Computed values

orthorhombic Rb2SbF5 [Cmcm] / r2SCAN+SOC (remark: doubtful: it includes the strain energy of another functional's geometry) / ΔEf -2.83 eV/atom
tetragonal AgZr2Al [P4/mmm] / r2SCAN+rVV10 (remark: doubtful: it includes the strain energy of another functional's geometry) / ΔEf -0.29 eV/atom
cubic V6ZnSb [Pm-3] / PBEsol / ΔEf -0.07 eV/atom
orthorhombic Cd2PbS2Te [Imm2] / r2SCAN / ΔEf -0.62 eV/atom
ScGaCu2O4 [P-3m1], 1 + 1 superlattice / r2SCAN / ΔEf -2.05 eV/atom
monoclinic ZnIn2SeS3 [Cm] / SevenNet-0 (machine-learned potential) / ΔEf -0.63 eV/atom
rhombohedral InGaSSe [R3m] / rev-vdW-DF2 / ΔEf -0.55 eV/atom
rhombohedral TiInSeS [R3m] / RPA@r2SCAN (remark: doubtful: it includes the strain energy of another functional's geometry) / ΔEf -1.05 eV/atom
rhombohedral KTlSn2Br6 [R3] / r2SCAN (remark: doubtful: it relaxed to a cell whose proportions differ from the given one's by over 8%) / ΔEf -1.20 eV/atom
CaScAg2Pb2 [P-3m1] / r2SCAN+rVV10 / ΔEf -0.38 eV/atom
tetragonal Tl2PtBr5Cl [I4mm] / PET-OMAD-S (machine-learned potential) / ΔEf -0.71 eV/atom
NbPdSi [I4mm] / AM05 / ΔEf -0.51 eV/atom
hexagonal HfPd2Mg [P6_3/mmc] / GAM / ΔEf -0.33 eV/atom
tetragonal Hf8Fe3Ni [P422] / optB88-vdW / ΔEf -0.27 eV/atom
orthorhombic HfZrGa2 [Amm2] / PET-OMAD-S (machine-learned potential) / ΔEf -0.63 eV/atom
cubic Pt4InGa3Ge4 [P-43m] / HSE06 / ΔEf -0.54 eV/atom
tetragonal Y2TaNbSi2 [P-4m2] / OFR2 / ΔEf -0.65 eV/atom
rhombohedral CaCuZnAl [R3m] / LDA / ΔEf -0.26 eV/atom
Cs2SrZn2Se3S [Cm] / optB86b-vdW (remark: doubtful: it includes the strain energy of another functional's geometry) / ΔEf -1.28 eV/atom
triclinic AgCuIn2SeS3 [P1] / r2SCAN / ΔEf -0.60 eV/atom
monoclinic Ti2SO2 [C2] / LDA (remark: doubtful: it includes the strain energy of another functional's geometry) / ΔEf -2.55 eV/atom
monoclinic LiSbO2 [C2/c] / MACE-MPA-0 (machine-learned potential) / ΔEf -1.75 eV/atom
tetragonal PdRh2Pt [I-4m2] / LDA (remark: doubtful: it includes the strain energy of another functional's geometry) / ΔEf 0.04 eV/atom
monoclinic Pb2GeSiO8 [C2/m] / SevenNet-0+D3(BJ) (machine-learned potential) / ΔEf -1.44 eV/atom